## rhombohedral Ga4Zn5Li [R-3m]
HSE06 hybrid DFT results
calculated energy gap: 0.00 eV

## monoclinic RaN2 [C2/c]
r2SCAN meta-GGA results
DOS within ~0.2 eV of EF: 0.585 states/eV per atom